Calculated properties

polar o-phase (Pca21) Hf0.5Zr0.5O2 (111) film with 10 layers of metal ions and vacuum on both sides, clean slab, c as the polar axis, Hf layers alternating with Zr layers / r2SCAN+rVV10 (remark: not checked against measurements; the k-mesh can miss a band edge) / electron affinity (from the bulk band edge, polarization's positive face): 0.78 eV / electron affinity (from the bulk band edge, polarization's negative face): 4.73 eV